DFT results

a single Pd adatom at a close-packed step of Ta(110) was studied in transition-state theory on r2SCAN+rVV10 with PBEsol's prefactor (remark: this method missed its lab check on barriers; the program warned about an electronic state; the slab's magnetism may be an artefact; the prefactor is assumed, and may be tenfold off), where its exchange-mediated step-descent rate per path, 25 °C equals 1.8e-07 s⁻¹, its exchange-mediated step-descent rate per path, 100 °C equals 0.0011 s⁻¹, its exchange-mediated step-descent rate per path, 250 °C equals 24 s⁻¹ and its exchange-mediated step-descent rate per path, 400 °C equals 6200 s⁻¹.